First-principles data

According to HSE06 hybrid DFT, wurtzite ZnS alloyed with Ca at 4.17% of the cation sites (zero stress, one Zn46Ca2S48 special quasirandom structure (SQS)) (remark: not checked against measurements) has a static dielectric constant perpendicular to c at fixed strain of 8.11, an ε33^S (static) of 8.67, an ion-clamped dielectric constant perpendicular to c of 5.01 and an ε∞,∥ of 5.09.